Computed values

* a-SiO2 slab with 4.1 surface OH per nm², reaction Mo(CO)6 → Mo(CO)5* + CO at a full inhibitor layer of CF3COOH (bound by CF3COOH + OH* → C2O2F3* + H2O; 3.4 per nm²), 1.45 nm² cell, gas at 10 Pa: transition-state theory on rev-vdW-DF2//r2SCAN+rVV10 (remark: not checked against measurements; an unconfirmed saddle; one patch of a glass that a learned potential made; the slab has a lower form; with estimated vibrations) log10 of the net rate per site in s⁻¹ at 150 °C, ignoring competing reactions -17.6, log10 of the net rate per site in s⁻¹ at 250 °C, ignoring competing reactions -14.3, log10 of the net rate per site in s⁻¹ at 350 °C, ignoring competing reactions -12.1
* a-Si3N4 with 4.3 NH2/nm² and 4.3 NH/nm², reaction N-H* + HfCpCl3 → N-Hf(C5H5)Cl2* + HCl (HfCpCl3 = trichloro(cyclopentadienyl)hafnium) at a full inhibitor layer of acetic acid (bound by AcOH + NH2* → C2H3O2* + NH3; 4.3 per nm²), 1.16 nm² cell, gas at 10 Pa: transition-state theory on rev-vdW-DF2//r2SCAN+rVV10 (remark: not checked against measurements; its edge-sharing tetrahedra may be unusually reactive; one patch of a glass that a learned potential made; the slab has a lower form; with estimated vibrations) log10 of the net rate per site in s⁻¹ at 150 °C, ignoring competing reactions -15.5, log10 of the net rate per site in s⁻¹ at 250 °C, ignoring competing reactions -13.3, log10 of the net rate per site in s⁻¹ at 350 °C, ignoring competing reactions -11.7